DFT results

Within DD-PBE0 on HSE06 geometries, the complex formed by Fe incorporated on the Ga sublattice and O incorporated on the N sublattice in GaN (gallium nitride) (charge 0, spin 2, about Cs symmetry, nucleus: Ga with 4 N at 1.91 to 1.96 Å, 3.2 Å from the atom with the most spin, mean of 2 alike) is found to have a nuclear quadrupole coupling constant (NQCC) of gallium-69 of -9.36 MHz and an integrated spin magnetization in the atom's Voronoi volume of 0.008 electrons. The complex formed by Ti incorporated on the Ga sublattice and Zn incorporated on the Ga sublattice in beta-gallium oxide (space group C2/m) (charge +1, spin 1/2, on the Ga site with 4 O at a mean 1.84 Å and the Ga site with 6 O at a mean 2.00 Å, about C1 symmetry, nucleus: Ga with 4 O at 1.81 to 1.91 Å, 1.91 Å from the atom with the most spin) was studied in PBEsol on HSE06 geometries, where its nuclear quadrupole coupling constant (NQCC) of gallium-69 equals 24.8 MHz and its integrated spin magnetization in the atom's Voronoi volume equals -0.003 electrons.